{"compound": "a-InGaZnO₄ model prepared by cooling at 270 K/ps", "system": "O atom (neighbours Zn at 1.92 Å (which has 4 O), Zn at 2.03 Å (4 O), In at 2.09 Å (6 O), In at 2.28 Å (6 O); 1.77 Å from the defect) at an O vacancy (charge +2; the missing O was bonded to 1 In, 1 Ga and 2 Zn; nearest metals Zn at 1.6 Å, In at 2.3 Å, Zn at 2.3 Å, Ga at 2.7 Å and In at 3.4 Å)", "method": "HSE06 on r²SCAN geometries", "remark": "such values missed their lab check; a learned potential made the glass; the sign means little, as η is near 1", "quadrupole coupling C_Q of ¹⁷O [MHz]": -2.06, "field-gradient asymmetry η": 0.90}